Task: estimate the r2SCAN+rVV10 result for strontium indium sulfide (Fddd).
Answer: electron occupation of the 5s subshell per indium atom 0.9, VBM-referenced center of mass of the occupied In 5s partial DOS -5.76 eV, electron occupation of the 5p subshell per indium atom 1.5, electron occupation of the 3p subshell per sulfur atom 4.9 and VBM-referenced center of mass of the occupied S 3p partial DOS -1.65 eV

Task: estimate the DFT-r2SCAN result for Sc₄GaSe₂S (P2/m).
Answer: electron occupation of the 4p subshell per selenium atom 4.8, occupied Se 4p band center relative to the Fermi level -4.75 eV, electron occupation of the 3p subshell per sulfur atom 4.8 and occupied S 3p band center relative to the Fermi level -5.27 eV